r2SCAN+rVV10 gives cubic AlP(110) covered by cubic La(100) a shortest interatomic distance across the interface of 2.91 angstrom and an interface dipole of -1.85 eV. r2SCAN+rVV10 with HSE06 band edges predicts that orthorhombic Sr2PdO3(001) grown on tetragonal RbN3(112) has a VBO (Sr2PdO3 − RbN3) of 1.54 eV and a CBO (Sr2PdO3 − RbN3) of -1.99 eV. r²SCAN predicts that Te substituting for Si at the Si(001)/SiO2 interface (abrupt model) (2D concentration of 0.42×10¹⁴ atoms per cm²) (remark: another sort of site lies lower; an idealized interface; this method failed its lab check) has an E_seg (from bulk Si) of 0.25 eV and an upward shift of the SiO2 band edges relative to silicon caused by the dopant of -0.23 eV. r²SCAN predicts that TiSb on AlGaN2(0001) has a γ_int of 0.27 J/m². r2SCAN+rVV10 with HSE06 band edges gives I-42d CuGaTe2(110) on I-42d CuAlTe2(110) (remark: this method missed its lab check) a CBO (CuGaTe2 − CuAlTe2) of -0.61 eV. HSE06 + spin-orbit coupling gives the Ge/Zn0.3125Mg0.6875S0.8125Te0.1875 heterojunction on a (110) Ge substrate (remark: this method failed a lab check: barrier for electrons) a CBO (Zn0.3125Mg0.6875S0.8125Te0.1875 − Ge) of 0.403 eV. r2SCAN+rVV10 with HSE06 band edges gives orthorhombic BaTiO3(010) grown on orthorhombic P2O5(100) a VBO (BaTiO3 − P2O5) of 1.80 eV and a CBO (BaTiO3 − P2O5) of -2.30 eV. r²SCAN predicts that a crystalline WYC2 gate on amorphous HfO2, interfacial oxygen 4.5 nm⁻² (remark: a learned potential made the glass; this method failed its lab check) has a WF_eff of 3.684 eV. r2SCAN+rVV10 predicts that orthorhombic Si2CN4(100) covered by tetragonal PtS(101) has a work of separation of 1.00 J/m², a shortest interatomic distance across the interface of 1.68 angstrom and an interface dipole of -0.44 eV. r²SCAN gives a crystalline V3TiN4 gate on amorphous ZrO2, interfacial oxygen 4.5 nm⁻² (remark: a learned potential made the glass; this method failed its lab check) a WF_eff of 4.989 eV. HSE06 predicts that interstitial Na at the Ge/Si0.25Ge0.75(001) interface (2D concentration of 1.59×10¹⁴ atoms per cm²) (remark: the alloy is an ordered stand-in) has an E_seg (relative to bulk Si0.25Ge0.75) of 0.02 eV, an E_seg (from bulk Ge) of -0.03 eV and a partition energy ΔE (in Ge − in Si0.25Ge0.75) of 0.05 eV. r2SCAN with HSE06 band edges predicts that α-Ga2O3(0001) contacted by ScFe2 (remark: this method failed its lab check) has a barrier height Φ_Bn of -0.08 eV and a barrier height Φ_Bp of 4.70 eV. r2SCAN+rVV10 gives orthorhombic Si2CN4(100) covered by monoclinic Nb2Se3(10-1) a shortest interatomic distance across the interface of 2.24 angstrom and an interface dipole of -0.74 eV. r2SCAN+rVV10 predicts that β-Ta2N(0001) covered by antifluorite Ir2P(100) has a work of separation of 6.93 J/m², a shortest interatomic distance across the interface of 2.55 angstrom and a work function of Ir2P minus that of Ta2N of 0.39 eV. r2SCAN+rVV10 with HSE06 band edges gives a hexagonal Nb3Te4(10-10)/orthorhombic Na2PtO2(001) stack (remark: this method failed a lab check: a barrier's change between two metals on one substrate) a barrier height Φ_Bn of 1.23 eV and a barrier height Φ_Bp of 1.96 eV. r2SCAN+rVV10 with HSE06 band edges gives Fm-3m Ni(100) on Fm-3m SrO(100) (remark: this method failed a lab check: a barrier's change between two metals on one substrate) a barrier height Φ_Bn of 1.69 eV and a barrier height Φ_Bp of 3.08 eV. r2SCAN+rVV10 with HSE06 band edges gives tetragonal CaMoO4(001) grown on 4H SiC(11-20) a VBO (CaMoO4 − SiC) of -2.85 eV and a CBO (CaMoO4 − SiC) of -1.17 eV. r2SCAN+rVV10 with HSE06 band edges gives rhombohedral CdCN2(01-12) grown on rhombohedral RbNdS2(10-14) (remark: 4f levels left out) a VBO (CdCN2 − RbNdS2) of 0.19 eV and a CBO (CdCN2 − RbNdS2) of 0.71 eV. r²SCAN gives YZn12 on 6H-SiC(000-1) a γ_int of 1.90 J/m². r²SCAN gives amorphous Al0.6P0.4O1.16N0.5 on GaN (remark: a learned potential made the glass) an insulator density of 2.573 g/cm3 and an ion-clamped dielectric constant of the insulator of 2.698. r2SCAN+rVV10 predicts that tetragonal AlGaAs2(100) [zincblende (110)] covered by bcc Ta(110) (remark: this method failed a lab check: work of separation) has a work of separation of 2.73 J/m². r2SCAN+rVV10 with HSE06 band edges predicts that cubic RbHgF3(100) grown on rock-salt NaI(100) has a VBO (RbHgF3 − NaI) of -1.31 eV and a CBO (RbHgF3 − NaI) of -3.55 eV. r2SCAN+rVV10 predicts that stannite Ag2ZnSnS4(103) covered by orthorhombic ScSi(111) (remark: this method failed a lab check: work of separation) has a work of separation of 1.72 J/m². r2SCAN+rVV10 predicts that a TiSe2 contact to single-layer PtSe2 has an unrelaxed separation energy per unit area of 0.270 J/m², an interface distance d of 3.342 angstrom, a work function Φ of the contact of 5.527 eV and a vacuum level change (sheet-covered minus bare surface) of -0.158 eV.